Calculated properties

hafnium nitride (HfN) [Fm-3m, #225], Ag impurity, chemical potentials bounded by the elemental phases or spontaneous vacancy formation, competing compounds not considered; RPBE on r²SCAN geometries (remark: the same calculation in r2SCAN missed its lab check); Q (V_Hf mechanism, equilibrium, Hf-rich, from the most stable site) 4.11 eV; activation energy for N-vacancy-mediated diffusion at equilibrium under Hf-rich conditions, referenced to the most stable site 4.45 eV; activation energy for Hf-vacancy-mediated diffusion at equilibrium under N-rich conditions, referenced to the most stable site 3.35 eV; Q (V_N mechanism, equilibrium, N-rich, from the most stable site) 6.75 eV